crystal & system & method & remark & result \\
\hline
amorphous SiO2 slab terminated by 4.1 F per nm² & (dimethylamino)trimethylsilane adsorbed, 1.45 nm² supercell & optB88-vdW//r2SCAN+rVV10 & not checked against measurements; one patch of a glass that a learned potential made; the slab has a lower form & non-dissociative adsorption energy (negative if bound) -0.90 eV \\
a-InGaZnO4 (low density, 5.24 g/cc) & Ga atom (bonded to 4 O at 1.80 to 1.89 Å), pristine, quenched model 6 & r²SCAN & such values missed their lab check; a learned potential made the glass; the sign means little, as η is near 1 & nuclear quadrupole coupling constant C_Q of ⁷¹Ga 14.6 MHz; η (EFG) 0.92 \\
gas-phase reaction Al(CH3O)Cl2 → AlHCl2 + HCHO & - & optB88-vdW//PBE0-D3(BJ) & the same calculation in ωB97M-V missed its lab check on main-group barriers; the saddle lies below the separated products & Eyring activation enthalpy at 298 K (single step) 165.7 kJ/mol \\
Cs adatom on a free-standing 1H-WS2 monolayer with two neighbouring V_S2 column vacancies, top and bottom S missing in each & - & HSE06+rVV10 on r2SCAN+rVV10 geometries & not checked against measurements & cross-layer diffusion barrier starting at the landing site 6.57 eV \\